First-principles data

r2SCAN meta-GGA gives Sc5O in C2/c a mean ε2 of the transitions between bands from 800 to 2500 nm of 29.9, a mean absorption of a small sphere in water from 700 to 1350 nm of 7.2 μm² per μm³ and a mean absorption of a small sphere in water from 400 to 700 nm of 21.6 μm² per μm³.
r2SCAN meta-GGA gives Nb2CrB2 in P4/mbm a mean ε2 of the transitions between bands from 800 to 2500 nm of 46.3, a mean absorption of a small sphere in water from 700 to 1350 nm of 3.8 μm² per μm³ and a mean absorption of a small sphere in water from 400 to 700 nm of 10.5 μm² per μm³.
r2SCAN meta-GGA gives LaPd2Al2 in P4/nmm a mean ε2 of the transitions between bands from 800 to 2500 nm of 40.3, a mean absorption of a small sphere in water from 700 to 1350 nm of 4.9 μm² per μm³ and a mean absorption of a small sphere in water from 400 to 700 nm of 31.5 μm² per μm³.
r2SCAN meta-GGA gives TaW in Imma a mean ε2 of the transitions between bands from 800 to 2500 nm of 33.4, a mean absorption of a small sphere in water from 700 to 1350 nm of 4.4 μm² per μm³ and a mean absorption of a small sphere in water from 400 to 700 nm of 12.4 μm² per μm³.
r2SCAN+rVV10 gives In5Se8 in F-43m a mean ε2 of the transitions between bands from 800 to 2500 nm of 2.7, a mean absorption of a small sphere in water from 700 to 1350 nm of 4.2 μm² per μm³ and a mean absorption of a small sphere in water from 400 to 700 nm of 3.8 μm² per μm³.
r2SCAN+rVV10 gives V5GaC2 in P6_3/mmc a mean ε2 of the transitions between bands from 800 to 2500 nm of 37.6, a mean absorption of a small sphere in water from 700 to 1350 nm of 4.0 μm² per μm³ and a mean absorption of a small sphere in water from 400 to 700 nm of 11.6 μm² per μm³.
r2SCAN meta-GGA predicts that Zr2Fe3Ge in P6_3/mmc has a mean ε2 of the transitions between bands from 800 to 2500 nm of 41.2, a mean absorption of a small sphere in water from 700 to 1350 nm of 3.6 μm² per μm³ and a mean absorption of a small sphere in water from 400 to 700 nm of 13.3 μm² per μm³.
r2SCAN meta-GGA gives ZrMoAl in Cmcm a mean ε2 of the transitions between bands from 800 to 2500 nm of 45.6, a mean absorption of a small sphere in water from 700 to 1350 nm of 3.9 μm² per μm³ and a mean absorption of a small sphere in water from 400 to 700 nm of 13.6 μm² per μm³.
r2SCAN meta-GGA gives Ti5NbMn4 in P4/mmm a mean ε2 of the transitions between bands from 800 to 2500 nm of 39.8, a mean absorption of a small sphere in water from 700 to 1350 nm of 5.2 μm² per μm³ and a mean absorption of a small sphere in water from 400 to 700 nm of 11.0 μm² per μm³.
r2SCAN meta-GGA predicts that Fe5Co4 in I4/mmm has a mean ε2 of the transitions between bands from 800 to 2500 nm of 20.2, a mean absorption of a small sphere in water from 700 to 1350 nm of 6.1 μm² per μm³ and a mean absorption of a small sphere in water from 400 to 700 nm of 14.5 μm² per μm³.
r2SCAN meta-GGA gives Co2Ge in Pnma a mean ε2 of the transitions between bands from 800 to 2500 nm of 43.0, a mean absorption of a small sphere in water from 700 to 1350 nm of 4.76 μm² per μm³ and a mean absorption of a small sphere in water from 400 to 700 nm of 17.2 μm² per μm³.
r2SCAN meta-GGA predicts that Sc2OsPb in Fm-3m has a mean ε2 of the transitions between bands from 800 to 2500 nm of 31.8, a mean absorption of a small sphere in water from 700 to 1350 nm of 6.3 μm² per μm³ and a mean absorption of a small sphere in water from 400 to 700 nm of 9.3 μm² per μm³.